Ag2Al2Se3S (#5), substitutional Ce impurity at the Ag site | HSE06 | transition level above valence band (+2/+1): 1.85 eV | transition level below conduction band (+2/+1): 0.65 eV | transition level above valence band (+1/0): 2.23 eV | transition level below conduction band (+1/0): 0.27 eV
ZnO (P6₃mc, hexagonal), Hᵢ center | HSE06 | transition level above valence band (+1/0): 2.41 eV | transition level below conduction band (+1/0): 0.03 eV
Ge4SeS3 (P-1), S vacancy, site 2i at 0.3 0.81 0.85 | HSE06 (remark: further charges may be stable) | transition level above valence band (+2/0): 0.55 eV | transition level below conduction band (+2/0): 1.09 eV | transition level above valence band (0/-2): 0.88 eV | transition level below conduction band (0/-2): 0.76 eV
hexagonal BN, B_{N}-Mg_{B} | HSE06 (remark: B_N–Mg_B(-3) has rearranged away from the named sites; B_N–Mg_B(-3) may not be converged) | transition level above valence band (-1/-3): 5.10 eV | transition level below conduction band (-1/-3): 0.45 eV
Y2SiO5 (P21/c), Fe on Y's site, site 4e at 0.03 0.13 0.23 | HSE06 | transition level above valence band (+2/+1): 0.22 eV | transition level below conduction band (+2/+1): 6.30 eV | transition level above valence band (+1/0): 0.40 eV | transition level below conduction band (+1/0): 6.12 eV | transition level above valence band (0/-1): 2.99 eV | transition level below conduction band (0/-1): 3.53 eV
Mg2SeS (P3m1), Se vacancy | DD-RSH-CAM | transition level above valence band (+2/+1): 2.75 eV | transition level below conduction band (+2/+1): 2.07 eV | transition level above valence band (+1/0): 2.87 eV | transition level below conduction band (+1/0): 1.96 eV | transition level above valence band (0/-1): 4.64 eV | transition level below conduction band (0/-1): 0.18 eV
V₂O₃(SeO₄)₂ (C2/c, monoclinic), C_{O} center, 8f site at (0.24, 0.15, 0.28) | r2SCAN with HSE06 band edges (remark: further charges may be stable) | transition level above valence band (+2/+1): 2.46 eV | transition level below conduction band (+2/+1): 1.27 eV
zincblende InP (F4̄3m, cubic), C_{P}-Cd_{In} | HSE06 (remark: C_P–Cd_In(+2) can rearrange into a lower defect; the host may rearrange around C_P–Cd_In(+2); C_P–Cd_In can rearrange into a lower defect) | transition level above valence band (+2/-1): 0.13 eV | transition level below conduction band (+2/-1): 1.22 eV
Fr₃Lu(PO₄)₂ (P3̄m1, trigonal), v_{Fr} center, Wyckoff position 2d (1/3, 2/3, 0.23) | r2SCAN with HSE06 band edges (remark: further charges may be stable) | transition level above valence band (0/-1): 1.32 eV | transition level below conduction band (0/-1): 4.76 eV
Ag₂HgI₄ (P4̄2m, tetragonal), Hgᵢ center | HSE06 (remark: further charges may be stable) | transition level above valence band (+2/0): 1.16 eV | transition level below conduction band (+2/0): 0.87 eV
baddeleyite (ZrO₂), Niᵢ center | HSE06 (remark: further charges may be stable) | transition level above valence band (+3/+2): 0.42 eV | transition level below conduction band (+3/+2): 4.84 eV | transition level above valence band (+2/+1): 2.77 eV | transition level below conduction band (+2/+1): 2.48 eV | transition level above valence band (+1/0): 4.41 eV | transition level below conduction band (+1/0): 0.85 eV
ErMoO₄Cl (C2/m, monoclinic), S_{Cl} center | HSE06 (remark: further charges may be stable; 4f levels left out) | transition level above valence band (+3/+1): 0.78 eV | transition level below conduction band (+3/+1): 2.97 eV | transition level above valence band (+1/0): 2.41 eV | transition level below conduction band (+1/0): 1.35 eV | transition level above valence band (0/-1): 2.57 eV | transition level below conduction band (0/-1): 1.18 eV
HT-clinoenstatite MgSiO₃, Si_{Mg} center, on the 4e position, fractional coordinates 0, 0.1, 0.25 | DD-RSH-CAM (remark: further charges may be stable) | transition level above valence band (+2/+1): 5.98 eV | transition level below conduction band (+2/+1): 3.10 eV | transition level above valence band (+1/0): 6.25 eV | transition level below conduction band (+1/0): 2.83 eV
Cd4Te3S (Pmm2), Li on Cd's site, site 1b at 0 0.5 0.06 | r2SCAN+rVV10 with HSE06 band edges | transition level above valence band (0/-1): 0.04 eV | transition level below conduction band (0/-1): 1.31 eV
pyrite-type RuS2 (Pa-3), N on S's site | r2SCAN with HSE06 band edges | transition level above valence band (+1/0): 0.74 eV | transition level below conduction band (+1/0): 1.00 eV | transition level above valence band (0/-1): 0.96 eV | transition level below conduction band (0/-1): 0.78 eV
calcite-type InBO3 (R-3c), interstitial H | HSE06 | transition level above valence band (+1/-1): 4.10 eV | transition level below conduction band (+1/-1): 0.60 eV
double perovskite Ca₂ScSbO₆, Sc_{Sb} center | r2SCAN with HSE06 band edges (remark: further charges may be stable) | transition level above valence band (-1/-2): 1.50 eV | transition level below conduction band (-1/-2): 4.28 eV
Sb2S3 (C2/m), N on S's site, site 4i at 0.15 0 0.17 | r2SCAN+rVV10 with HSE06 band edges (remark: further charges may be stable) | transition level above valence band (+1/-1): 0.15 eV | transition level below conduction band (+1/-1): 1.62 eV
cubic perovskite KMgF₃, Li_{Mg} center | r2SCAN with HSE06 band edges (remark: further charges may be stable) | transition level above valence band (0/-1): 2.60 eV | transition level below conduction band (0/-1): 7.01 eV
antifluorite Ca₂Ge, Geᵢ center | HSE06 (remark: further charges may be stable) | transition level above valence band (+2/+1): 0.62 eV | transition level below conduction band (+2/+1): 0.41 eV
Li₆NBr₃ (Ibca, orthorhombic), Pm_{Li} center, 16f site at (0.18, 0.14, 0.69) | HSE06 (remark: 4f levels left out) | transition level above valence band (+2/+1): 2.25 eV | transition level below conduction band (+2/+1): 1.23 eV | transition level above valence band (+1/0): 3.02 eV | transition level below conduction band (+1/0): 0.47 eV | transition level above valence band (0/-1): 3.40 eV | transition level below conduction band (0/-1): 0.09 eV
MgZnSeS (P3m1, trigonal), v_{S} center | DD-RSH-CAM (remark: further charges may be stable) | transition level above valence band (+2/0): 2.62 eV | transition level below conduction band (+2/0): 1.04 eV
tellurantimony (Sb₂Te₃), v_{Sb} center | r2SCAN+rVV10 with HSE06 band edges | transition level above valence band (0/-1): 0.00 eV | transition level below conduction band (0/-1): 0.43 eV | transition level above valence band (-1/-2): 0.00 eV | transition level below conduction band (-1/-2): 0.43 eV | transition level above valence band (-2/-3): 0.01 eV | transition level below conduction band (-2/-3): 0.43 eV
Mg2HgCdS4 (I-42m), Cd vacancy | r2SCAN with HSE06 band edges (remark: further charges may be stable) | transition level above valence band (-1/-2): 1.47 eV | transition level below conduction band (-1/-2): 1.12 eV
Cd₄Te₃Se (P4̄3m, cubic), F_{Se} center | HSE06 | transition level above valence band (+1/0): 1.43 eV | transition level below conduction band (+1/0): 0.01 eV
HfZrO4 (Pc), Al on Hf's site next to interstitial H, an ordered alloy | PBE0 | transition level above valence band (+1/0): 0.90 eV | transition level above valence band (0/-2): 4.79 eV
CdSnAsP (I212121), C on As's site | DD-RSH-CAM | transition level above valence band (0/-1): 0.03 eV | transition level below conduction band (0/-1): 0.75 eV
Lu₄Zr₃O₁₂ (P1, triclinic), F_{O} center, Wyck. 1a, frac. coords. 0.07 0.6 0.9 | r2SCAN with HSE06 band edges | transition level above valence band (+1/0): 4.62 eV | transition level below conduction band (+1/0): 1.33 eV
Y₃AlO₆ (Cmc2₁, orthorhombic), Cl_{O} center, Wyck. 4a, frac. coords. 0 0.45 0.71 | r2SCAN with HSE06 band edges | transition level above valence band (+1/0): 5.12 eV | transition level below conduction band (+1/0): 0.96 eV | transition level above valence band (0/-1): 5.23 eV | transition level below conduction band (0/-1): 0.84 eV
K₂LiInAs₂ (Cmce, orthorhombic), Hᵢ center | r2SCAN+rVV10 with HSE06 band edges | transition level above valence band (+1/-1): 1.05 eV | transition level below conduction band (+1/-1): 0.36 eV
Al₇BN₈ (Cm, monoclinic), v_{N} center, Wyck. 2a, frac. coords. 0.42 0 0.67 | DD-RSH-CAM | transition level above valence band (+3/+2): 1.42 eV | transition level below conduction band (+3/+2): 4.55 eV | transition level above valence band (+2/+1): 1.69 eV | transition level below conduction band (+2/+1): 4.27 eV | transition level above valence band (+1/0): 4.77 eV | transition level below conduction band (+1/0): 1.19 eV
SnGe₇Te₈ (R3m, rhombohedral), v_{Sn} center | HSE06 | transition level above valence band (0/-1): 0.00 eV | transition level below conduction band (0/-1): 0.56 eV | transition level above valence band (-1/-2): 0.00 eV | transition level below conduction band (-1/-2): 0.56 eV